r2SCAN meta-GGA run on amorphous InGaZnO_x (In/Ga/Zn molar ratio 1/3/6), Ga atom (bonded to 4 O; 2.59 Å from the defect) at interstitial H (charge -1; as a hydroxyl; nearest metals Zn at 2.3 Å, Zn at 2.5 Å, Ga at 2.6 Å, Ga at 2.6 Å and Zn at 2.7 Å) (remark: not checked against measurements; a learned potential made the glass; it may ionize in a larger cell; metals trap two of the electrons, and in HSE06 such forms are almost never as stable as charge +1; without the cell's charged background, about 0.2 eV higher per unit of positive charge; with the core hole its sign may differ) finished: initial-state Ga 1s core-level binding energy shift relative to the Ga average in the defect-free film = 0.20 eV, initial-state chemical shift of the Ga 1s XPS binding energy from the same atom's defect-free value = 0.01 eV
r2SCAN meta-GGA run on amorphous In-Ga-Zn oxide (In:Ga:Zn = 1:2:1), Ga atom (neighbours O at 1.86, 1.87 and 1.90 Å; H at 1.56 Å; nearest metal Ga at 2.99 Å; 1.56 Å from the defect) at interstitial H (charge -1; as H on metal; nearest metals Ga at 1.6 Å, Zn at 2.2 Å, Zn at 2.6 Å, Ga at 3.1 Å and Ga at 3.2 Å) (remark: not checked against measurements; a learned potential made the glass; usually not the lowest form at this charge; includes a lasting rearrangement of the glass; without the cell's charged background, about 0.2 eV higher per unit of positive charge; with the core hole its sign may differ) finished: initial-state Ga 1s core-level binding energy shift relative to the Ga average in the defect-free film = -0.11 eV, initial-state chemical shift of the Ga 1s XPS binding energy from the same atom's defect-free value = -0.11 eV
r2SCAN meta-GGA run on a-Ga2O3, Ga atom (bonded to 4 O; 3.50 Å from the defect) at an O vacancy with one H 3.0 Å away (charge -1; as H on metal; the missing O was bonded to 3 Ga; the metals nearest to the vacant site are Ga at 1.0 Å, Ga at 1.8 Å, Ga at 2.5 Å, Ga at 3.0 Å and Ga at 3.2 Å) (remark: not checked against measurements; a learned potential made the glass; metals trap two of the electrons; includes a lasting rearrangement of the glass; without the cell's charged background, about 0.2 eV higher per unit of positive charge; with the core hole its sign may differ) finished: initial-state Ga 1s core-level binding energy shift relative to the Ga average in the defect-free film = -0.42 eV, initial-state chemical shift of the Ga 1s XPS binding energy from the same atom's defect-free value = -0.10 eV
r2SCAN meta-GGA run on amorphous indium-gallium oxide (1:5 In:Ga), Ga atom (bonded to 5 O; 3.87 Å from the defect) at interstitial H (charge -1; as a hydroxyl; nearest metals Ga at 2.4 Å, Ga at 2.7 Å, In at 2.7 Å, Ga at 2.8 Å and In at 3.2 Å) (remark: not checked against measurements; a learned potential made the glass; it may ionize in a larger cell; metals trap two of the electrons, and in HSE06 such forms are almost never as stable as charge +1; without the cell's charged background, about 0.2 eV higher per unit of positive charge; with the core hole its sign may differ) finished: initial-state Ga 1s core-level binding energy shift relative to the Ga average in the defect-free film = -0.41 eV, initial-state chemical shift of the Ga 1s XPS binding energy from the same atom's defect-free value = -0.09 eV
r2SCAN meta-GGA run on amorphous indium-gallium oxide (2:1 In:Ga), Ga atom (bonded to 5 O; 3.69 Å from the defect) at an O vacancy (charge +2; the missing O was bonded to 2 In and 1 Ga; nearest metals Ga at 2.0 Å, In at 2.3 Å, In at 2.6 Å, Ga at 2.9 Å and Ga at 3.7 Å) (remark: not checked against measurements; a learned potential made the glass; without the cell's charged background, about 0.2 eV higher per unit of positive charge; with the core hole its sign may differ) finished: initial-state Ga 1s core-level binding energy shift relative to the Ga average in the defect-free film = 0.31 eV, initial-state chemical shift of the Ga 1s XPS binding energy from the same atom's defect-free value = 0.09 eV
r2SCAN meta-GGA run on amorphous gallium-zinc oxide (2:1 Ga:Zn), Ga atom (bonded to 4 O; 2.67 Å from the defect) at an O vacancy (charge +2; the missing O was bonded to 2 Ga and 1 Zn; nearest metals Zn at 2.2 Å, Ga at 2.7 Å, Ga at 3.3 Å, Ga at 3.5 Å and Zn at 3.5 Å) (remark: not checked against measurements; a learned potential made the glass; without the cell's charged background, about 0.2 eV higher per unit of positive charge; with the core hole its sign may differ) finished: initial-state Ga 1s core-level binding energy shift relative to the Ga average in the defect-free film = -0.09 eV, initial-state chemical shift of the Ga 1s XPS binding energy from the same atom's defect-free value = -0.02 eV
r2SCAN meta-GGA run on amorphous Ga-Zn oxide (Ga:Zn = 1:1), Ga atom (bonded to 4 O; 3.45 Å from the defect) at an O vacancy (charge +2; the missing O was bonded to 1 Ga and 2 Zn; nearest metals Zn at 2.5 Å, Zn at 2.5 Å, Ga at 2.8 Å, Ga at 3.1 Å and Ga at 3.4 Å) (remark: not checked against measurements; a learned potential made the glass; includes a lasting rearrangement of the glass; without the cell's charged background, about 0.2 eV higher per unit of positive charge; with the core hole its sign may differ) finished: initial-state Ga 1s core-level binding energy shift relative to the Ga average in the defect-free film = 0.14 eV, initial-state chemical shift of the Ga 1s XPS binding energy from the same atom's defect-free value = 0.05 eV
r2SCAN meta-GGA run on amorphous In-Ga-Zn oxide (In:Ga:Zn = 2:1:2), Ga atom (neighbours O at 1.86, 1.88, 1.90, 1.98 and 2.33 Å; nearest metal Zn at 2.85 Å), defect-free, quenched sample 5 (remark: not checked against measurements; a learned potential made the glass) finished: initial-state Ga 1s core-level binding energy shift relative to the Ga average in the defect-free film = -0.11 eV
r2SCAN meta-GGA run on amorphous gallium-zinc oxide (1:2 Ga:Zn), Ga atom (bonded to 4 O; 3.98 Å from the defect) at an O vacancy (charge +2; the missing O was bonded to 4 Zn; nearest metals Zn at 1.9 Å, Zn at 2.1 Å, Zn at 2.4 Å, Zn at 3.0 Å and Zn at 3.3 Å) (remark: not checked against measurements; a learned potential made the glass; without the cell's charged background, about 0.2 eV higher per unit of positive charge; with the core hole its sign may differ) finished: initial-state Ga 1s core-level binding energy shift relative to the Ga average in the defect-free film = -0.02 eV, initial-state chemical shift of the Ga 1s XPS binding energy from the same atom's defect-free value = -0.10 eV
r2SCAN meta-GGA run on amorphous InGaZnO_x (In/Ga/Zn molar ratio 2/3/1), Ga atom (with a share of the trapped electrons; neighbours O at 1.85, 1.90 and 1.93 Å; nearest metal Ga at 2.44 Å; 1.69 Å from the defect) at an O vacancy (charge 0; the missing O was bonded to 1 In and 2 Ga; nearest metals Ga at 1.7 Å, Ga at 1.8 Å, In at 2.6 Å, In at 3.2 Å and Zn at 3.5 Å) (remark: not checked against measurements; a learned potential made the glass; with the core hole its sign may differ) finished: initial-state Ga 1s core-level binding energy shift relative to the Ga average in the defect-free film = 0.28 eV, initial-state chemical shift of the Ga 1s XPS binding energy from the same atom's defect-free value = 0.02 eV
r2SCAN meta-GGA run on a-InGaZnO4, Ga atom (bonded to 4 O; 2.59 Å from the defect) at an O vacancy holding one H (charge -1; as H on metal; the missing O was bonded to 1 In, 1 Ga and 1 Zn; nearest metals Zn at 1.7 Å, In at 1.9 Å, Ga at 2.3 Å, Ga at 2.6 Å and Ga at 3.1 Å) (remark: not checked against measurements; a learned potential made the glass; it may ionize in a larger cell; metals trap two of the electrons, and in HSE06 such forms are almost never as stable as charge +1; without the cell's charged background, about 0.2 eV higher per unit of positive charge; with the core hole its sign may differ) finished: initial-state Ga 1s core-level binding energy shift relative to the Ga average in the defect-free film = -0.26 eV, initial-state chemical shift of the Ga 1s XPS binding energy from the same atom's defect-free value = -0.22 eV
r2SCAN meta-GGA run on amorphous InGaZnO_x (In/Ga/Zn molar ratio 1/4/1), Ga atom (neighbours O at 1.80, 1.86, 1.86 and 1.87 Å; nearest metal Ga at 3.11 Å; 2.56 Å from the defect) at an O vacancy (charge +2; the missing O was bonded to 1 In and 2 Ga; nearest metals Ga at 2.6 Å, In at 2.6 Å, Ga at 2.8 Å, Ga at 3.0 Å and Ga at 3.2 Å) (remark: not checked against measurements; a learned potential made the glass; without the cell's charged background, about 0.2 eV higher per unit of positive charge; with the core hole its sign may differ) finished: initial-state Ga 1s core-level binding energy shift relative to the Ga average in the defect-free film = 0.08 eV, initial-state chemical shift of the Ga 1s XPS binding energy from the same atom's defect-free value = 0.42 eV